Si₄CSn₃ [R3m]; SevenNet-0 (machine-learned potential); formation energy from the elements 0.6 eV per atom
CaAuF5 [P-1]; rVV10 (remark: doubtful: it includes the strain energy of another functional's geometry); formation energy from the elements -2.4 eV per atom
InGa₆P₃As₄ [R3m]; PBEsol; formation energy from the elements -0.3 eV per atom
Ga₃B₃As₄Sb₂ [P3m1]; HSE06; formation energy from the elements 0.0 eV per atom
TiMoS₂Te₂ [P6̄m2]; r²SCAN+rVV10 (remark: doubtful: it includes the strain energy of another functional's geometry); formation energy from the elements -0.8 eV per atom
rubidium nitride (RbN₃) [R3̄m]; RPA@r²SCAN (remark: doubtful: it includes the strain energy of another functional's geometry); formation energy from the elements 0.0 eV per atom; vs measured: RbN3 (I4/mcm): formation enthalpy = -0.29 kJ/mol
Pb3Sn2ZnS6 [C2/m]; PET-OMAD-S (machine-learned potential); formation energy from the elements -0.5 eV per atom
Sr₃Bi₂O₄Te₂ [R3̄m]; r²SCAN+D4; formation energy from the elements -1.8 eV per atom
Sn₃Si₄C₃ [R3m]; PET-OMat-S (machine-learned potential); formation energy from the elements 0.6 eV per atom
VNi2 [I4/mmm]; r²SCAN+rVV10; formation energy from the elements -0.2 eV per atom
TaNb2Mo3 [I4/mmm], I4/mmm order with 56% unlike pairs; N12 (remark: doubtful: it includes the strain energy of another functional's geometry); formation energy from the elements -0.1 eV per atom
Nb3Sb [Pm-3n]; LAK; formation energy from the elements -0.3 eV per atom
NbW₅Mo₂ intermetallic [P4₂/mmc]; r²SCAN+rVV10 (remark: doubtful: it includes the strain energy of another functional's geometry); formation energy from the elements 0.0 eV per atom
In4AlN3P2 [Cm]; PBEsol; formation energy from the elements -0.2 eV per atom
La₆Bi₃PSe₂ [C2/m]; AM05 (remark: doubtful: it includes the strain energy of another functional's geometry); formation energy from the elements -1.4 eV per atom
C₁₈H₁₅ClF₃NO [P1]; LDA (remark: doubtful: it includes the strain energy of another functional's geometry); formation energy from the elements -0.3 eV per atom
TaW4 [I4/m]; HSE06; formation energy from the elements -0.1 eV per atom
iron palladium manganese nitride (FePdMn₂N) [P4/mmm]; rSCAN (remark: doubtful); formation energy from the elements -0.4 eV per atom
gallium aluminum antimonide (Ga₅Al₃Sb₈) [R3m]; PBEsol; formation energy from the elements -0.1 eV per atom
TaPt2Ni [Pmmn]; r²SCAN-L; formation energy from the elements -0.6 eV per atom
VCu₇ intermetallic [Fm3̄m]; HSE06; formation energy from the elements 0.1 eV per atom
MnAuLi intermetallic [I4mm]; PET-OMat-S (machine-learned potential); formation energy from the elements -0.1 eV per atom
LiMnPO [Pmma]; PBEsol; formation energy from the elements -1.2 eV per atom
Ag₂CdSnSe₃Te [Ama2]; r2SCAN; formation energy from the elements -0.3 eV per atom